r2SCAN+rVV10 gives a (101̄1)-oriented surface of NaCd₂InS₄ (space group R32, No. 155) a specific surface energy of 0.2 J m⁻².
r²SCAN gives a (221)-oriented surface of HfRu₃ (space group Pm3̄m, No. 221) a specific surface energy of 2.3 J m⁻².
r2SCAN+rVV10 gives the (210) surface of BaWSe4 (space group Pnma) (remark: perhaps lowered by a distortion) a specific surface energy of 0.2 J m⁻².
r²SCAN gives a (101̄0)-oriented surface of alpha-gallium fluoride a specific surface energy of 0.9 J m⁻².
r²SCAN gives a (0001)-oriented surface of Ni2In-type MnNiGa a specific surface energy of 1.6 J m⁻².
r²SCAN predicts that the (100) surface of Ti2VGa (space group F-43m) has a specific surface energy of 1.8 J m⁻².
r²SCAN gives the (011) surface of KTlHfTiTe4 (space group P2/m) a specific surface energy of 0.3 J m⁻².
r2SCAN+rVV10 gives a (105)-oriented surface of BaCu₂Te₂ (space group I4/mmm, No. 139) a specific surface energy of 0.5 J m⁻².
r2SCAN+rVV10 gives a (112̄2)-oriented surface of KCuTe (space group P6₃/mmc, No. 194) a specific surface energy of 0.5 J m⁻².
r²SCAN predicts that the (01-11) surface of BeSiN2 (space group P3m1) has a specific surface energy of 1.7 J m⁻².
r²SCAN gives a (001)-oriented surface of Ta₂Fe₆C (space group I4/mmm, No. 139) a specific surface energy of 2.0 J m⁻².
r²SCAN gives the (010) surface of CmNi (space group Cmcm) a specific surface energy of 0.8 J m⁻².
r²SCAN gives a (101̄1)-oriented surface of Cs₃AgO (space group P6₃/mmc, No. 194) a specific surface energy of 0.2 J m⁻².
r²SCAN predicts that a (103)-oriented surface of ZrMoN₂ (space group Pnma, No. 62) has a specific surface energy of 2.0 J m⁻².
r²SCAN gives a (213̄1)-oriented surface of Zr₆MnRu₃Al₂O₂ (space group R3̄m, No. 166) a specific surface energy of 2.0 J m⁻².
r²SCAN gives the (113) surface of FeN (space group P42/mmc) a specific surface energy of 1.4 J m⁻².
r²SCAN gives a (111)-oriented surface of γ-iron disilicide a specific surface energy of 1.5 J m⁻².
r²SCAN predicts that a (100)-oriented surface of CoPd₅Si₂ (space group P2₁/m, No. 11) has a specific surface energy of 1.7 J m⁻².
r²SCAN gives a (112)-oriented surface of tetragonal calcium metasilicate perovskite (space group I4/mcm, No. 140) (remark: perhaps lowered by a distortion) a specific surface energy of 1.1 J m⁻².
GGA-PBEsol gives a (113)-oriented surface of Hf₂Ni₉Sn (space group P4/mmm, No. 123) (NM calculation) a specific surface energy of 2.2 J m⁻².
r²SCAN gives a (210)-oriented surface of DyPtAu (space group Pnma, No. 62) a specific surface energy of 1.1 J m⁻².
r²SCAN gives a (031)-oriented surface of Pd₂CoSi (space group Pnma, No. 62) a specific surface energy of 1.7 J m⁻².
r²SCAN gives the (110) surface of LiInSnSe4 (space group I212121) a specific surface energy of 0.3 J m⁻².
GGA-PBEsol gives a (0001)-oriented surface of V₁₂Cu₃Ga₄AlN₄ (space group R3, No. 146) a specific surface energy of 2.7 J m⁻².
r²SCAN predicts that the (01-12) surface of Sc2Pd3PtGa2 (space group P3m1) has a specific surface energy of 1.4 J m⁻².
r2SCAN+rVV10 gives a (201̄)-oriented surface of SbBr (space group P2₁/m, No. 11) a specific surface energy of 0.1 J m⁻².
r²SCAN predicts that a (011̄3)-oriented surface of CaMg₈Tc(CN₂)₁₀ (space group P3̄m1, No. 164) has a specific surface energy of 0.6 J m⁻².
r²SCAN gives the (01-12) surface of AgScS2 (space group P3m1) a specific surface energy of 0.5 J m⁻².
r²SCAN predicts that the (111) surface of LaMoN3 (space group Pna21) has a specific surface energy of 1.2 J m⁻².
r²SCAN predicts that the (001) surface of KLi4Ba3H11 (space group P212121) has a specific surface energy of 0.5 J m⁻².
r²SCAN gives a (112̄0)-oriented surface of VWFe₆ (space group P6̄m2, No. 187) a specific surface energy of 2.3 J m⁻².
r2SCAN+rVV10 predicts that a (101̄7)-oriented surface of CuSnCl₃ (space group R3̄c, No. 167) has a specific surface energy of 0.2 J m⁻².